Simulation summary

At the r2SCAN on r2SCAN+rVV10 geometries level, a vacancy of Ga at the 180° domain wall on (21-30) in wurtzite GaN (an IDB* with a kink every 2½ cells, whose step moves those kinks, charge -3, one defect per 87 Å² of wall) (remark: not checked against measurements) shows an energy barrier for moving the defect-free domain wall over the same wall area of 1.135 eV.

At the r2SCAN on r2SCAN+rVV10 geometries level, lithium substituting for zinc at the 180-degree domain wall on (11-20) in wurtzite ZnO (armchair inversion domain boundary, defect charge state -1, one defect per 116 Å² of wall area, wall kept planar as it moves) (remark: not checked against measurements) shows an energy barrier for moving the defect-free domain wall over the same wall area of 0.966 eV.

According to PBEsol on r2SCAN+rVV10 geometries, a vacancy of N at the 180° domain wall on (11-20) in wurtzite AlN (the armchair inversion boundary, charge +3, one defect per 107 Å² of wall, wall moving held flat) (remark: not checked against measurements) has an energy barrier for moving the defect-free domain wall over the same wall area of 1.873 eV.

At the HSE06 on r2SCAN+rVV10 geometries level, substitutional nitrogen at the O site in the 180° polarization domain wall lying on (010) in Pca2_1 Hf$_{0.5}$Zr$_{0.5}$O$_2$ (with the tetragonal pattern reversed and the polar layers in register, which is locally Pbca, cations ordered in planes that alternate along c, at +1% biaxial strain across the polar axis, charge -1, defect at (0.25, 0.25, 0.25) of the non-polar parent's cell, 4-fold O site, one defect per 53 Å² of wall, wall moving with oxygen crossing the cation plane) (remark: not checked against measurements) shows an energy barrier for moving the defect-free domain wall over the same wall area of 0.897 eV.

At the HSE06 on r2SCAN+rVV10 geometries level, Y on the Zr sublattice paired with a missing O atom at the 180° ferroelectric domain wall on (010) in polar orthorhombic (Pca2₁) ZrO$_2$ (defect complex of charge +1 at (0, 0, 0) and (-0.25, -0.25, 0.25) in the paraelectric parent cell, 3-coordinated O site, one per 54 Å² of wall, tetragonal pattern unreversed, polar layers unshifted, oxygen staying within its cation tetrahedron as the wall advances) (remark: not checked against measurements) shows an energy barrier for moving the defect-free domain wall over the same wall area of 0.041 eV.

At the r2SCAN on r2SCAN+rVV10 geometries level, Y on the Hf sublattice paired with a missing O atom at the 180° ferroelectric domain wall on (010) in polar orthorhombic (Pca2₁) Hf$_{0.5}$Zr$_{0.5}$O$_2$ (Pbca-like wall with tetragonal mode reversed and polar layers in registry, layered cation order along c, q = +1, defect pair at (0, 0, 0) and (-0.25, -0.25, 0.25) in the nonpolar parent cell, 3-fold coordinated O site, one pair per 53 Å² of wall, wall motion with O passing through the cation plane) (remark: not checked against measurements) shows an energy barrier for moving the defect-free domain wall over the same wall area of 0.774 eV.

At the PBEsol on r2SCAN+rVV10 geometries level, substitutional strontium at the Hf site in the 180° polarization domain wall lying on (010) in Pca2_1 HfO$_2$ (tetragonal order retained and polar layers in registry across the DW, defect charge -2, site (0, 0, 0) of the nonpolar reference cell, 1 defect/53 Å² of DW, DW propagation by intra-tetrahedral O displacement) (remark: not checked against measurements) shows an energy barrier for moving the defect-free domain wall over the same wall area of 0.234 eV.

At the PBEsol on r2SCAN+rVV10 geometries level, Sc substituting for Ti at the 180° domain wall on (100) in tetragonal PbTiO$_3$ (epitaxially strained to SrTiO$_3$ (a and b fixed), charge state q = -1, defect at fractional coordinates (0.5, 0.5, 0.5) of the non-polar parent cell, one defect per 65 Å² of wall, planar wall motion) (remark: not checked against measurements) shows an energy barrier for moving the defect-free domain wall over the same wall area of 0.317 eV.

According to r2SCAN on r2SCAN+rVV10 geometries, V_O at the 180° domain wall parallel to (100) in the polar orthorhombic Pca2₁ phase of ZrO$_2$ (defect of charge 0 at the 3-coordinated O site (0.25, 0.75, 0.25) in paraelectric parent coordinates, one per 51 Å² of wall, tetragonal pattern unreversed, polar layers unshifted, oxygen staying within its cation tetrahedron as the wall advances) (remark: not checked against measurements; depends on the cell's width) has an energy barrier for moving the defect-free domain wall over the same wall area of 0.182 eV.

At the r2SCAN+rVV10 level, Gd in place of Hf paired with a vacancy of O at the 180° domain wall on (010) in polar orthorhombic (Pca21) HfO2 (with the tetragonal pattern kept and the polar layers in register, charge +1, defect at (0, 0, 0) and (0.25, -0.25, -0.25) of the non-polar parent's cell, 3-fold O site, one defect per 53 Å² of wall, wall moving with oxygen staying in its cation tetrahedron) (remark: not checked against measurements) shows an energy barrier for moving the defect-free domain wall over the same wall area of 0.264 eV.

According to PBEsol on r2SCAN+rVV10 geometries, a vacancy of O at the 180° domain wall on (21-30) in wurtzite ZnO (an IDB* with a kink every 2½ cells, whose step moves those kinks, charge +2, one defect per 89 Å² of wall) (remark: not checked against measurements) has an energy barrier for moving the defect-free domain wall over the same wall area of 0.482 eV.

According to PBEsol on r2SCAN+rVV10 geometries, V_O at the 180° domain wall parallel to (110) in the polar orthorhombic Pca2₁ phase of Hf$_{0.5}$Zr$_{0.5}$O$_2$ (with the tetragonal pattern reversed and the polar layers in register, cations ordered in planes that alternate along c, charge +2, defect at (0.25, 0.25, 0.25) of the non-polar parent's cell, 4-fold O site, one defect per 74 Å² of wall, wall moving with oxygen crossing the cation plane) (remark: not checked against measurements; depends on the cell's width) has an energy barrier for moving the defect-free domain wall over the same wall area of 0.256 eV.

At the LDA on r2SCAN+rVV10 geometries level, a protonic defect bonded to O at the (010) 180° domain wall of ferroelectric orthorhombic ZrO$_2$ (space group Pca2₁) (opposite tetragonal-mode signs in the two domains, no polar-layer offset (locally Pbca), q = +1, defect at nonpolar parent coordinates (0.25, 0.75, 0.25), 3-coordinate O site, 54 Å² of DW per defect, DW motion with O crossing the cation plane) (remark: not checked against measurements) shows an energy barrier for moving the defect-free domain wall over the same wall area of 0.690 eV.

At the LDA on r2SCAN+rVV10 geometries level, carbon substituting for nitrogen at the 180-degree domain wall on (21-30) in wurtzite AlN (IDB* with kinks every 2½ cells, wall stepping by motion of these kinks, -2% biaxial strain perpendicular to the polar axis, charge state -1, one defect per 81 Å² of wall area) (remark: not checked against measurements) shows an energy barrier for moving the defect-free domain wall over the same wall area of 1.209 eV.

According to LDA on r2SCAN+rVV10 geometries, a vacancy of O at the 180° domain wall on (100) in tetragonal PbTiO3 (with a and b clamped to SrTiO3, charge +2, defect at (0.5, 0, 0.5) of the non-polar parent's cell, one defect per 65 Å² of wall, wall moving held flat) (remark: not checked against measurements; may not be converged with the cell's length) has an energy barrier for moving the defect-free domain wall over the same wall area of 0.360 eV.

According to HSE06 on r2SCAN+rVV10 geometries, N-bound H⁺ at the 180° (21-30) DW in wz-GaN (IDB*, kink density 1 per 2.5 cells, wall displacement via kink migration, charge +1, wall coverage one defect per 87 Å²) (remark: not checked against measurements) has an energy barrier for moving the defect-free domain wall over the same wall area of 1.137 eV.

At the HSE06 on r2SCAN+rVV10 geometries level, zirconium substituting for aluminum at the 180-degree domain wall on (21-30) in wurtzite AlN (IDB*, kink density 1 per 2.5 cells, wall displacement via kink migration, charge +1, wall coverage one defect per 82 Å²) (remark: not checked against measurements) shows an energy barrier for moving the defect-free domain wall over the same wall area of 1.011 eV.

At the LDA on r2SCAN+rVV10 geometries level, Al on the Hf sublattice paired with a missing O atom at the 180° ferroelectric domain wall on (100) in polar orthorhombic (Pca2₁) HfO$_2$ (defect complex of charge +1 at (0, 0, 0) and (0.25, -0.25, 0.25) in the paraelectric parent cell, 3-coordinated O site, one per 51 Å² of wall, tetragonal pattern unreversed, polar layers unshifted, oxygen staying within its cation tetrahedron as the wall advances) (remark: not checked against measurements; depends on the cell's width) shows an energy barrier for moving the defect-free domain wall over the same wall area of 0.316 eV.

According to r2SCAN on r2SCAN+rVV10 geometries, the Si_Hf defect at the head-to-tail 90° (011) domain wall in Pca21 Hf$_{0.5}$Zr$_{0.5}$O$_2$ (a twin that exchanges b and c, by the operation (a,c,b), cations ordered in planes that alternate along a, charge 0, defect at (0, 0, 0) of the non-polar parent's cell, one defect per 75 Å² of wall, wall moving with oxygen staying in its cation tetrahedron) (remark: not checked against measurements) has an energy barrier for moving the defect-free domain wall over the same wall area of 0.054 eV.

According to PBEsol on r2SCAN+rVV10 geometries, La in place of Hf paired with a vacancy of O at the 180° domain wall on (100) in polar orthorhombic (Pca21) Hf0.5Zr0.5O2 (with the tetragonal pattern reversed and the polar layers in register, cations ordered in planes that alternate along c, charge +1, defect at (0, 0, 0) and (0.25, -0.25, -0.25) of the non-polar parent's cell, 3-fold O site, one defect per 51 Å² of wall, wall moving with oxygen crossing the cation plane) (remark: not checked against measurements) has an energy barrier for moving the defect-free domain wall over the same wall area of 0.116 eV.

At the r2SCAN on r2SCAN+rVV10 geometries level, Sc substituting for Al paired with an N vacancy at the 180° domain wall on (21-30) in wurtzite AlN (IDB* structure, kink-kink separation 2.5 cells, kink-mediated wall motion using the existing kinks, charge q = +1, defect at (0.333, 0.667, 0) + (0.667, 0.333, 0) in nonpolar-parent fractional coordinates, areal density 1/(82 Å²) on the wall) (remark: not checked against measurements) shows an energy barrier for moving the defect-free domain wall over the same wall area of 1.027 eV.

According to LDA on r2SCAN+rVV10 geometries, substitutional tantalum at the Hf site in the 180° polarization domain wall lying on (010) in Pca2_1 Hf$_{0.5}$Zr$_{0.5}$O$_2$ (tetragonal pattern unchanged across the wall, polar layers unshifted, cations ordered in alternating planes ⊥ c, charge q = +1, defect position (0, 0, 0) in nonpolar parent-cell coordinates, wall area 53 Å²/defect, non-crossing wall motion (each O stays in its own cation tetrahedron)) (remark: not checked against measurements) has an energy barrier for moving the defect-free domain wall over the same wall area of 0.080 eV.

According to r2SCAN on r2SCAN+rVV10 geometries, K substituting for Pb at the 180° domain wall on (100) in tetragonal PbTiO$_3$ (epitaxially strained to SrTiO$_3$ (a and b fixed), charge state q = -1, defect at fractional coordinates (0, 0, 0) of the non-polar parent cell, one defect per 65 Å² of wall, planar wall motion) (remark: not checked against measurements) has an energy barrier for moving the defect-free domain wall over the same wall area of 0.331 eV.

At the r2SCAN+rVV10 level, cadmium substituting for aluminum at the 180-degree domain wall on (10-10) in wurtzite AlN (IDB* zigzag wall, q = -1, 93 Å² of wall per defect, wall kept planar as it moves) (remark: not checked against measurements) shows an energy barrier for moving the defect-free domain wall over the same wall area of 3.109 eV.